Compound	Symmetry	System	Functional	Remark	Result
trigonal Zr3S4Te2	P-3m1	under 6 GPa	r2SCAN+rVV10	-	frequency of the lowest Γ-point optical mode (negative values denote imaginary frequencies) 33.66 cm⁻¹
orthorhombic Cr5Pb	Cmmm	-	PBEsol	doubtful	average volume per atom 13.4 Å3/atom
orthorhombic RbBe3ZnPAs2	Pmm2	-	r2SCAN	-	theoretical density 4.021 g/cc; average distance from each atom to its closest neighbor 2.456 Å; cell length a 3.802 Å; cell length b 3.869 Å; c lattice constant 10.07 Å; ⟨d⟩ from the Be site to its 4 NNs 2.337 Å
hexagonal RbAgTe	P63/mmc	-	WC	-	calculated energy band gap 0.36 eV
triclinic RuSn4P4	P1	-	PBEsol	-	electron effective mass 0.22 m0
InAu2Sb	R-3m	-	PBEsol	without LO-TO splitting	highest Γ-point phonon frequency 125 cm⁻¹
tetragonal YNi2Si2	I4/mmm	-	PET-OMAD-S (machine-learned potential)	-	frequency of the lowest Γ-point optical mode (negative values denote imaginary frequencies) 129.9 cm⁻¹
tetragonal CrRh4CuGa2	P4/mmm	-	r2SCAN	-	average volume per atom 13.3 Å3/atom
orthorhombic Hf2Nb2CN3	Pmmm	-	HSE06	-	calculated energy band gap 0.00 eV
LaPdZn2Si	Imm2	-	LDA	-	DOS near EF (about ±0.2 eV) 0.527 states/eV per atom
Rb2SBr4I2	C2/m	-	r2SCAN	doubtful	electron effective mass 0.31 m0
tetragonal Fr3ScF6	I4/m	-	PET-MAD-S 1.6 (machine-learned potential)	-	formation energy per atom -3.46 eV/atom
tetragonal Ru2IrNi2Al5	P4mm	-	r2SCAN	-	DOS near EF (about ±0.2 eV) 0.385 states/eV per atom
orthorhombic Pb2CdS3	Immm	biaxially strained by +1.5% in the (001) plane	PET-MAD-S 1.6 (machine-learned potential)	without LO-TO splitting	highest Γ-point phonon frequency 231 cm⁻¹
tetragonal In2Al3Sb5	I-4m2	-	r2SCAN	-	calculated minimum direct energy gap 1.109 eV
triclinic PbGeCl2I2	P-1	-	rVV10	-	Debye temperature ΘD from the average sound velocity 99.72 K